Simulation summary

According to HSE06 on r²SCAN+rVV10 geometries, monoclinic (P21/c) HfO$_2$ with Nb on 6.25% of cation sites and N on 3.12% of anion sites (cell and ions relaxed to zero stress, single Hf$_{30}$Nb$_2$O$_{62}$N$_2$ SQS cell) (remark: not checked against measurements) has an E$_{HOMO}$ − E$_{HOMO}$(polar Pca2_1 phase), anion-aligned of -0.08 eV and a CBM relative to the polar Pca21 phase's CBM, anion-aligned of -0.12 eV.

At the rev-vdW-DF2 level, CH$_3$CO adsorbed on Ru(0001) with an O precoverage of 13.8 nm⁻² (1.02 nm² surface supercell) shows a closest C(ads)–Ru(surf) contact of 2.27 Å, an adsorbate C–H bond length of 1.10 Å, an adsorbate C–C bond length of 1.50 Å and an adsorbate C–O bond length of 1.19 Å.

At the HSE06 level, interstitial Au in 4H-SiC (space group P63mc) (remark: the guest may have taken a host atom's site) shows a shortest Au–C bond length, q = +2 of 2.04 Å.

At the LAK on r²SCAN geometries level, an H atom (neighbours Zn at 1.83 Å (which has 5 O), Ga at 2.04 Å (4 O); nearest O at 2.30 and 2.33 Å) with the most spin in its sphere at interstitial H (charge 0; as H on metal; nearest metals Zn at 1.8 Å, Ga at 2.0 Å, Zn at 2.7 Å, In at 3.1 Å and Ga at 3.1 Å) in amorphous InGaZnO4 (cooled at 270 K/ps) (remark: a learned potential made the glass; the structure isn't a minimum in HSE06; this form is never the stable one in HSE06) shows a ¹H Fermi contact hyperfine coupling of 986 MHz, a principal value of A(¹H) with the smallest magnitude of 981 MHz, a ¹H hyperfine coupling tensor principal component (intermediate in magnitude) of 986 MHz and a largest-magnitude principal value of the ¹H hyperfine tensor of 991 MHz.

At the LC-ωPBE-D3(BJ)/SMD//B3LYP-D4 level, the reaction Si(OSiH$_3$)$_3$-OH + HF + CH3COOH (aq, Si-O cleavage, SiO$_2$ cluster model) (3 additional explicit water molecules, 1 M preassociated etchant, associative pathway) (remark: this method missed its lab check) shows a Gibbs free energy barrier at 25 °C (largest rise from the reactants or any preceding minimum) of 57.8 kJ/mol and a base-10 logarithm of the per-bond Eyring rate in s⁻¹ at 25 °C and a pre-associated etchant concentration of 1 mol L⁻¹ of 2.7.

According to r²SCAN+rVV10, the reaction O-H* + MoO2Cl2 → O-MoO2Cl* + HCl at a full inhibitor layer of acetic acid (bound by AcOH + OH* → C2H3O2* + H2O; 3.4 per nm²), less one molecule per cell, on amorphous SiO$_2$ with 4.1×10¹⁴ OH/cm² (1.45 nm² surface unit cell) (remark: not checked against measurements; one patch of a glass that a learned potential made; the separated products may be too high; the slab has a lower form) has a reaction energy from the separated reactants to the separated products of 0.05 eV.

At the rev-vdW-DF2 level, Al(CH$_3$)$_3$* dissociation into Al(CH$_3$)$_2$* and CH$_3$* on F-precovered Mo(110) (10.7 F/nm²) (1.12 nm² surface supercell) (remark: this method missed its lab check on clean surfaces' barriers; the layer rearranges into a higher form than its reference, and a lower one may exist; the layer has a lower arrangement that the search missed; the saddle has no imaginary mode on a rigid slab) shows a reaction barrier measured from the adsorbed reactant of 0.21 eV.

At the scalar-relativistic CCSD(T) level, a pair of neutral Ir and Bi atoms in vacuum (CM-frame energies, classical scattering off the repulsive wall of the lowest electronic state found) (remark: not checked against measurements) shows a diffusion cross-section Q⁽¹⁾ at E = 100 eV of 6.14 Å² and a diffusion cross-section Q⁽¹⁾ at E = 300 eV of 4.11 Å².

According to HSE06 on r²SCAN+rVV10 geometries, an unsupported 8-cation-layer HfO$_2$ (110) slab cleaved from the monoclinic P21/c phase (under -1.5% biaxial strain, clean surfaces) (remark: not checked against measurements; the k-mesh can miss a band edge) has a VBM depth below the mean vacuum level of the two faces of 6.70 eV, an average electron affinity (EA) of the top and bottom surfaces of 1.53 eV and a computed band gap (counting any surface states) of 5.17 eV.

At the r2SCAN level, a freestanding 1.21-nm-thick (110)-oriented thin film of NiAl (space group #221) (slab of 6 atomic layers, ordered N adlayer (8.6 atoms/nm²) on the top surface, 300 K, transport along [001]) (remark: not checked against measurements; the adsorbed layer is unstable against desorbing as molecules) shows a ballistic conductance per unit width of 12.3 G₀/nm, a Sharvin conductance per unit cross section G$_{Sh}$/A of 0.786 ×10¹⁵ S/m², a ballistic conductance per unit area normalised by its bulk value of 0.796, a conductivity ratio σ/σ$_{bulk}$ assuming equal, constant relaxation times of 0.540 and a ballistic conductance ratio G/G$_{clean}$ (same crystallographic direction) of 0.788.

At the r²SCAN+rVV10 on rescaled rev-vdW-DF2 geometries level, O in place of one Ti atom 0.6 Å below the Si/Ti-terminated C54-TiSi2(131) surface (axes a < b < c, O relaxes off the site) (remark: the same calculation in rev-vdW-DF2 missed its lab check on pure metals; metastable, as the impurity lies lower away from the site) shows a substitutional formation energy E$_f$ (μ_O from gaseous H$_2$O minus H$_2$, μ_Ti from bulk solid Ti) of 1.45 eV and a segregation energy E$_{seg}$ with respect to the same type of site at a depth of 4.6 Å (negative if this site is favoured) of -2.08 eV.

At the LAK level, La on Hf's site in a stack of amorphous HfO2 and amorphous SiO2 between TiN(001) electrodes with 1.7 more O per nm² (11.2 Å from the electrode's outer plane at interface 2 (with the amorphous SiO2) and 0.3 Å from the boundary between the oxides, in the amorphous HfO2, at a site bonded to 6 O, 8.6×10¹³ per cm²) (remark: one site in one model) shows a Bader electrons gained by the electrode from the defect of -0.52 and a Bader charge of the La atom of 2.25 e.

According to rev-vdW-DF2, the reaction SiH2Cl2* → SiHCl2* + H* on Si-terminated PtSi(011) (axes b < a < c) has a transition-state Si–H bond length for the bond being broken of 1.62 Å, a rigid-slab imaginary frequency at the first-order saddle point, given as a positive number of 189 cm^-1, a net Bader charge of the adsorbate at the transition state of -0.22 e and a ΔZPE‡ (forward) of -0.07 eV.

At the rev-vdW-DF2//r²SCAN+rVV10 level, the reaction MoOF3* + H2 → MoHOF2* + HF on amorphous TiO$_2$ with 4.1 OH per square nanometre, following O-H* + MoOF$_4$ → O-MoOF$_3$* + HF (1.46 nm² surface unit cell) (remark: not checked against measurements; one patch of a glass that a learned potential made) shows a transition-state energy referenced to the reactants at infinite separation of 1.11 eV, a reaction energy with the products still adsorbed, referenced to the separated reactants of 0.72 eV, a reaction energy from the separated reactants to the separated products of 1.28 eV and a byproduct desorption energy, E$_{des}$ of 0.56 eV.

According to r2SCAN, F interstitial in a metal–insulator–metal stack of amorphous Al$_2$O$_3$ with Ru(0001) electrodes (2.2 Å from the terminating plane of the electrode at interface 1, density per area 10.5×10¹³ cm⁻²) (remark: one site in one model; not checked against measurements) has a ΔE$_f$ at the gate-electrode Fermi level, F$_2$ molecules as reference of -3.71 eV.

At the rev-vdW-DF2 level, IrH(PF$_3$)* dissociation to Ir(PF$_3$)* + H* on Si-terminated IrSi(011) (cell axes ordered b < a < c) (remark: this method missed its lab check) shows a reaction barrier measured from the adsorbed reactant of 0.85 eV.

According to ωB97M-V//ωB97X-D3(BJ), the gas-phase oxidative addition MoCp2 + SiH2Cl2 → MoH(SiHCl2)Cp2 has an Eckart tunneling coefficient at the highest-lying TS of the triplet channel at 100 °C of 1, an Eckart tunneling coefficient at the highest-lying TS of the triplet channel at 200 °C of 1, an Eckart tunneling coefficient at the highest-lying TS of the triplet channel at 300 °C of 1 and an Eckart tunneling coefficient at the highest-lying TS of the triplet channel at 400 °C of 1.

According to PBEsol, chlorine substituted for molybdenum at the (112)[1$\bar{1}$0] symmetrical tilt grain boundary in C11b-structured MoSi$_2$ (1 solute atom per 0.82 nm²) (remark: not checked against measurements; the solute relaxes over 1 Å off that site) has a segregation energy at the most stable site, relative to a substitutional site in bulk MoSi$_2$ (negative = favorable segregation) of -1.95 eV.

At the r²SCAN on r²SCAN+rVV10 geometries level, a surface O atom (bonded to 2 Al, and to Si of the adsorbate; 0.2 Å above the adsorbate-free surface's top heavy atom) beside intact adsorbed SiH2I2 on clean α-Al$_2$O$_3$(0001) slab (θ = 0.73 nm⁻²) (remark: at best metastable, as a reacted form is lower) shows a ground-state q$_{Bader}$(O) of -1.66 e and a Q$_{Bader}$ of O (final state, incl. core-hole charge) of -0.98 e.

At the r2SCAN level, a substitutional Pd impurity at the Zr site (Pd$_{Zr}$) in baddeleyite (ZrO$_2$) (net charge 0 e) shows a net Bader charge of one zirconium atom located 3.8 Å from the centre of the defect of 2.66 e.

According to PBE0-D3(BJ)//ωB97X-D3(BJ), the gas-phase dissociative ionization e⁻ + tBuCHO → CH3C(CH2)(CH3)CHO + H⁺ + 2 e⁻ (parent molecule: 2,2-dimethylpropanal) has a thermochemical onset at 0 K of 17.78 eV.

At the PBEsol on rescaled r²SCAN geometries level, a free-standing 1.02 nm thick (100) film of Al3Sc (space group Pm-3m) (5 atomic layers, both faces Al-terminated, with 6 H atoms/nm² adsorbed in an ordered layer on the top face, 300 K, current along [010]) (remark: not checked against measurements) shows a ballistic conductance per unit width of 7.94 G₀/nm, a Sharvin conductance per unit cross section G$_{Sh}$/A of 0.604 ×10¹⁵ S/m², a ballistic conductance per unit area normalised by its bulk value of 1.03, a conductivity ratio σ/σ$_{bulk}$ assuming equal, constant relaxation times of 0.772 and a ballistic conductance ratio G/G$_{clean}$ (same crystallographic direction) of 1.15.

At the RPBE-D3//r²SCAN+rVV10 level, hexafluoroacetylacetone (enol) adsorbed on bare Cu2O(111) (molecularly adsorbed at 0.81 per nm²) (remark: not checked against measurements; at best metastable, as a reacted form is lower in r2SCAN+rVV10) shows an adsorption energy, defined as E(adsorbate/surface) − E(surface) − E(free adsorbate) of -0.75 eV.

At the r²SCAN with semicore states level, an O atom (bonded to 1 In and 3 Zn at 1.89 to 2.21 Å) in amorphous InZnO_x (In/Zn = 1/3) (defect-free, melt-quenched sample 2) (remark: such values missed their lab check; a learned potential made the glass) shows a ¹⁷O quadrupole coupling constant (C_Q) of 3.38 MHz.